missing O atom with 2 H atoms added, near the boundary of monoclinic HfO2(001) on amorphous SiO2, 0.2 Å into the monoclinic HfO2 from interface 1
functional: HSE06
remark: one site in one model; the defect moves or rebonds away from this site; the passivant doesn't stay bonded at the defect; not checked against measurements
binding energy (positive if bound) relative to 2 separate atoms of interstitial H 3.2 Å into the amorphous SiO2 (Fermi level at the VBM of monoclinic HfO2): -1.96 eV
binding energy (positive if bound) relative to 2 separate atoms of interstitial H 3.2 Å into the amorphous SiO2 (Fermi level at mid-gap of monoclinic HfO2): -1.96 eV